DFT results

Crystal & System & Functional & Remark & ¹⁷O C_Q [MHz] \\
\hline
amorphous In-Ga-Zn oxide (In:Ga:Zn = 4:1:1) & O atom (bonded to 3 In and 1 Zn; 2.51 Å from the defect) at an O vacancy with one H 2.9 Å away (charge -1; as H on metal; the missing O was bonded to 3 In and 1 Zn; the metals nearest to the vacant site are In at 1.9 Å, In at 2.1 Å, Zn at 2.2 Å, In at 2.2 Å and In at 3.6 Å) & LAK on r2SCAN geometries & such values missed their lab check; a learned potential made the glass; it may ionize in a larger cell; metals trap two of the electrons, and in HSE06 such forms are almost never as stable as charge +1 & 4.43 \\
low-density a-InGaZnO$_4$ (ρ = 4.75 g/cm³) & O atom (bonded to 1 Ga and 3 Zn; to 1 Ga and 2 Zn without the defect; 2.44 Å from the defect) at an O vacancy with one H 4.1 Å away (charge +1; as H on metal; the missing O was bonded to 2 Ga and 1 Zn; the metals nearest to the vacant site are Zn at 2.0 Å, Ga at 2.5 Å, Ga at 3.3 Å, In at 3.6 Å and In at 3.7 Å) & LAK on r2SCAN geometries & such values missed their lab check; a learned potential made the glass; includes a lasting rearrangement of the glass & 2.99 \\
a-In-Ga-O (cation ratio In:Ga = 2:1) & O atom (bonded to 3 In at 2.05 to 2.13 Å), defect-free, quenched sample 4 & LAK on r2SCAN geometries & such values missed their lab check; a learned potential made the glass & 4.60 \\
a-InGaZnO (In:Ga:Zn = 3:1:1) & O atom (bonded to 4 In; 2.75 Å from the defect) at an O vacancy with one H 3.9 Å away (charge +1; as H on metal; the missing O was bonded to 1 In and 3 Zn; the metals nearest to the vacant site are Zn at 2.0 Å, Zn at 2.1 Å, Zn at 2.4 Å, In at 2.5 Å and In at 3.0 Å) & HSE06 on r2SCAN geometries & such values missed their lab check; a learned potential made the glass; the sign means little, as η is near 1 & 1.55 \\